- PtCo2Ge6 [Immm, No. 71]: PBEsol formation energy per atom -0.27 eV/atom
- HfPtSi [F-43m]: PET-OMAD-S+D3(BJ) (machine-learned potential) formation energy per atom -1.03 eV/atom